First-principles data

Compound	Case	Method	Remark	Result
non-crystalline SiO₂ with 4.1 surface OH per nm²	reaction O-H* + (O)2AlMe* → (O)3Al* + CH4 (later ligand exchange; following O-H* + AlMe3 → O-AlMe2* + CH4 and then O-H* + O-AlMe2* → (O)2AlMe* + CH4; the grafted Al is bonded to two O and one OH of the surface), 1.45 nm² slab cell	r2SCAN+rVV10	one patch of a glass that a learned potential made	H-C distance at the transition state (a bond that the reaction forms) 1.51 Å; O-H distance at the transition state (a bond that the reaction breaks) 1.19 Å; Al-C distance at the transition state (a bond that the reaction breaks) 2.06 Å; lower bound on the transition state's imaginary frequency 1234 cm-1
silicon (100)-(2×1) surface, dimer dangling bonds each saturated by one H	reaction Si-H* + AlMe3 → Si-AlMe2* + CH4 (ligand exchange on a hydrogen-ended surface), 1.18 nm² slab cell	r2SCAN+rVV10	-	H-C distance at the transition state (a bond that the reaction forms) 1.55 Å; Al-Si distance at the transition state (a bond that the reaction forms) 2.69 Å; Si-H distance at the transition state (a bond that the reaction breaks) 1.85 Å; Al-C distance at the transition state (a bond that the reaction breaks) 2.12 Å; lower bound on the transition state's imaginary frequency 1098 cm-1
clean Mo(110)	reaction Me* + H* → CH4 (ligand's removal by adsorbed hydrogen; following CH4 → Me* + H*), 1.12 nm² slab cell	r2SCAN+rVV10	-	H-C distance at the transition state (a bond that the reaction forms) 1.49 Å; H-Mo distance at the transition state (a bond that the reaction breaks, shortest of 3) 2.09 Å; H-Mo distance at the transition state (a bond that the reaction breaks, longest of 3) 4.87 Å; C-Mo distance at the transition state (a bond that the reaction breaks, shortest of 3) 2.48 Å; C-Mo distance at the transition state (a bond that the reaction breaks, longest of 3) 3.56 Å; lower bound on the transition state's imaginary frequency 963 cm-1
(0001) face of ruthenium with 0.25 monolayer of atomic oxygen in a (2×2) superstructure on threefold hcp sites	reaction Ru(dmbd)(CO)3 → C9H9O3Ru* + H* (dissociative adsorption; dmbd = 2,3-dimethylbutadiene), 1.01 nm² slab cell	r2SCAN+rVV10	-	H-C distance at the transition state (a bond that the reaction breaks) 1.60 Å; lower bound on the transition state's imaginary frequency 859 cm-1
non-crystalline Ta₂O₅ with 4.7 surface OH groups per square nanometer	reaction O-H* + hexyne → O-(hexyne·H)* (hexyne = 3-hexyne), lateral cell area: 1.27 nm²	r2SCAN+rVV10	one patch of a glass that a learned potential made; the saddle may be that of another motion; the slab has a lower form	H-C distance at the transition state (a bond that the reaction forms) 1.12 Å; C-O distance at the transition state (a bond that the reaction forms) 2.75 Å; O-H distance at the transition state (a bond that the reaction breaks) 1.93 Å; lower bound on the transition state's imaginary frequency 96 cm-1; zero-point correction to the transition-state energy (relative to the separated reactants) 0.00 eV
hydroxylated monoclinic ZrO2(-111), with 4.5 bridging OH per nm²	reaction O-H* + RuCp2 → O-Ru(C5H5)* + CpH (RuCp2 = bis(cyclopentadienyl)ruthenium), 1.33 nm² cell	r2SCAN+rVV10	-	H-C distance at the transition state (a bond that the reaction forms) 1.15 Å; Ru-O distance at the transition state (a bond that the reaction forms) 2.88 Å; O-H distance at the transition state (a bond that the reaction breaks) 1.73 Å; Ru-C distance at the transition state (a bond that the reaction breaks, shortest of 5) 2.19 Å; Ru-C distance at the transition state (a bond that the reaction breaks, longest of 5) 2.38 Å; lower bound on the transition state's imaginary frequency 237 cm-1
otherwise H-covered 4H-SiC(11-20)	reaction NH2* → NH* + H* (decomposition of an adsorbed fragment; the group's H moves to a surface C atom that is bonded to its site) at two bonded surface atoms (Si-NH2 and bare C), 1.07 nm² cell	r2SCAN+rVV10	-	H-C distance at the transition state (a bond that the reaction forms) 1.36 Å; N-H distance at the transition state (a bond that the reaction breaks) 1.43 Å; lower bound on the transition state's imaginary frequency 2131 cm-1
a-Si₃N₄ with 4.3 NH₂/nm² and 4.3 NH/nm²	reaction C4H11O3Si* + H* → C4H10 + H2O3Si* at a full inhibitor layer of butyltrihydroxysilane (bound by Si(nBu)(OH)3 + NH2* → SiC4H11O3* + NH3; 3.4 per nm²), lateral cell area: 1.16 nm²	r2SCAN+rVV10	one patch of a glass that a learned potential made; the slab has a lower form	H-C distance at the transition state (a bond that the reaction forms) 1.44 Å; Si-C distance at the transition state (a bond that the reaction breaks) 2.26 Å; N-H distance at the transition state (a bond that the reaction breaks) 1.28 Å; lower bound on the transition state's imaginary frequency 1361 cm-1; zero-point correction to the activation barrier -0.12 eV
hydroxyl-terminated β-Ga₂O₃(010), 5.8 terminal OH and 5.8 bridging OH per nm²	reaction O-H* + (O)2GaMe* → (O)3Ga* + CH4 (later ligand exchange; following O-H* + GaMe3 → O-GaMe2* + CH4 and then O-H* + O-GaMe2* → (O)2GaMe* + CH4; the grafted Ga is bonded to two O and two OH of the surface), 1.37 nm² slab cell	r2SCAN+rVV10	-	H-C distance at the transition state (a bond that the reaction forms) 1.37 Å; O-H distance at the transition state (a bond that the reaction breaks) 1.31 Å; Ga-C distance at the transition state (a bond that the reaction breaks) 2.22 Å; lower bound on the transition state's imaginary frequency 1410 cm-1